Calculated properties

r²SCAN predicts that ZnSiO3 (R32) has a formation enthalpy of -2.26 eV atom⁻¹. When ZnSiO3 (orthorhombic, Pbca) is measured, the formation enthalpy is -1232 kJ/mol. PBEsol predicts that Ti4Co3Cu (Pmmm) has a frequency of the lowest Γ-point optical mode (negative values denote imaginary frequencies) of -42.22 cm-1. r²SCAN predicts that Sc3FeO (Pm-3m) has an a-axis length of 4.352 angstrom, a theoretical density of 4.165 g/cm3, an average nearest-neighbour interatomic distance of 2.356 angstrom, a smallest first-neighbour distance of oxygen of 2.176 angstrom and a maximum first-shell O–neighbour separation r_max of 2.176 angstrom. PET-MAD-S 1.6+D3(BJ) (machine-learned potential) gives Bi2Te2O7 (C2/m) (under uniaxial strain of +2% in the [100] direction) a volume per atom of 16.2 Å^3/atom. r²SCAN gives Cd2Zn4Se4STe (P1) (on the lattice of Mg2Zn4Se4STe) a frequency of the lowest Γ-point optical mode (negative values denote imaginary frequencies) of 42.66 cm-1, a direction-averaged optical dielectric constant of 6.402 and a long-wavelength refractive index n∞ averaged over polarisation directions of 2.530. optPBE-vdW predicts that SrGa2P2 (P63/mmc) (remark: doubtful) has an electron band mass of 0.07 m₀. HSEsol+SOC gives HfIrAgSn (I-4m2) a calculated energy band gap of 0.49 eV. PBEsol gives MgRuO4 (Pnc2) (biaxially strained by +0.8% in the (001) plane) a volume per atom of 10.6 Å^3/atom. HSE06 predicts that Cs4RbCuO2Te (P4/mmm) (remark: without LO-TO splitting) has an ω_max(Γ) of 603 cm-1. r²SCAN+rVV10 gives AgHg2AlTe4 (I-42m) (at 6 gigapascals) a volume per atom of 29.3 Å^3/atom. PBEsol predicts that CuMnAs (P4/nmm) (biaxially strained by -3% in the (001) plane) (remark: not the ground state) has a magnetic moment of 0.80 Bohr magnetons per atom. HSE06 predicts that SeO2 (P41212) has a calculated energy band gap of 3.72 eV. PBEsol predicts that Ca2SnSe3 (P-3m1) (remark: doubtful: it relaxed to a cell whose proportions differ from the given one's by over 8%) has a volume per atom of 25.9 Å^3/atom. PBEsol gives NaSrZnAs (Imm2) a volume per atom of 24.3 Å^3/atom. TM predicts that In3NP2 (C222) (remark: doubtful: it includes the strain energy of another functional's geometry) has a formation enthalpy of -0.01 eV atom⁻¹. r²SCAN gives WMoRhAg (Pmmm) a theoretical density of 13.35 g/cm3, an average nearest-neighbour interatomic distance of 2.715 angstrom, an a-axis length of 3.743 angstrom, a cell length b of 3.933 angstrom, a unit-cell edge length c of 4.145 angstrom and a ⟨d⟩ from the Ag site to its 12 NNs of 2.788 angstrom. r²SCAN+D3(BJ) gives CaPS2Br (C2/m) a ⟨d⟩ from the P site to its 5 NNs of 2.548 angstrom. rVV10 gives BiSbTe5 (Cm) a polycrystalline shear modulus in the Voigt-Reuss-Hill approximation of 8.38 GPa, an isotropic Young's modulus in the Voigt–Reuss–Hill (VRH) scheme of 21.69 GPa, a highest zone-center phonon frequency of the computed cell of 156.2 cm-1, a mixing energy relative to Sb2Te5 and Bi2Te5 in the C2/m structure of 1.332 meV/atom and a Poisson's ratio (Voigt–Reuss–Hill average) of 0.295. r²SCAN gives CuSc2O (R3m) (+3% biaxial (0001) strain at constant perpendicular cell length) (remark: without LO-TO splitting) an ω_max(Γ) of 315 cm-1. PBEsol gives LiMnO2 (P2/c) a ⟨d⟩ from the Li site to its 6 NNs of 2.139 angstrom. HSE06 gives KNa2BiBr6 (R3) (+1.6% biaxial (0001) strain at constant perpendicular cell length) a calculated direct gap Eg,dir of 4.538 eV, a strain-induced change in total energy of 1.854 meV/atom and a mean biaxial stress (tension positive) of 0.514 GPa. PBEsol gives RuGa2 (I4/mmm) a polycrystalline shear modulus in the Voigt-Reuss-Hill approximation of 101.6 GPa, an isotropic Young's modulus in the Voigt–Reuss–Hill (VRH) scheme of 256.6 GPa, a second-order elastic constant C11 of 266.5 GPa, a second-order elastic constant C12 of 152.1 GPa, a second-order elastic constant C13 of 121.9 GPa and a second-order elastic constant C33 of 299.3 GPa. PBE0 predicts that MoCl6 (P-31m) (at 1 gigapascals) has a calculated direct gap Eg,dir of 2.574 eV. PBEsol predicts that Ba2ZnMoO6 (Fm-3m) has a volume per atom of 13.1 Å^3/atom. HSE06 gives Ir7Rh2 (P-31m) (remark: without LO-TO splitting) an ω_max(Γ) of 212 cm-1. HSEsol gives Li2LaInO4 (I-42m) a Debye temperature derived from elastic moduli of 374.7 K. EAM (force field) gives Ti4Fe (I4/m) (+1.6% biaxial (001) strain at constant perpendicular cell length) (remark: without LO-TO splitting) an ω_max(Γ) of 280 cm-1. HSE06 gives BeMn3Te4 (P3m1) (remark: not the ground state) a magnetic moment of 1.87 Bohr magnetons per atom. r²SCAN+rVV10 gives CaCo2BP (I4mm) a volume per atom of 13.3 Å^3/atom. r²SCAN gives Hf5SnSe12 (F222) a formation enthalpy of -1.28 eV atom⁻¹. WC predicts that ordered Mg0.5Zn0.5Hf (P4mm) has a formation enthalpy of -0.09 eV atom⁻¹. LDA predicts that CdSb2 (I4122) has a volume per atom of 29.3 Å^3/atom.